Calculated properties

HgZnSe₂ (I4̄2d) was studied in HSE06 hybrid DFT, where its density equals 6.750 g/cm³, its mean distance to the nearest neighbour equals 2.524 Å, its lattice constant a equals 5.950 Å, its lattice constant c equals 11.79 Å and its mean distance from Se to its 4 nearest neighbours equals 2.572 Å.
Ir₂Cu₂Pt (C2/m) was studied in r2SCAN meta-GGA, where its density equals 17.33 g/cm³, its mean distance to the nearest neighbour equals 2.636 Å, its lattice constant a equals 4.684 Å, its lattice constant b equals 2.705 Å, its lattice constant c equals 10.80 Å and its β of the conventional cell equals 98.29 °.
Within r2SCAN meta-GGA, CaMgSc₄In₆ (C2/m) is found to have a density of 5.549 g/cm³, a mean distance to the nearest neighbour of 3.101 Å, a lattice constant a of 8.668 Å, a lattice constant b of 9.161 Å, a lattice constant c of 7.358 Å and a β of the conventional cell of 107.1 °.
InNi₂Si₂ (I4/mmm) was studied in r2SCAN meta-GGA, where its density equals 6.523 g/cm³, its mean distance to the nearest neighbour equals 2.448 Å, its lattice constant a equals 3.989 Å, its lattice constant c equals 9.229 Å and its mean distance from the In site to its 16 nearest neighbours equals 3.051 Å.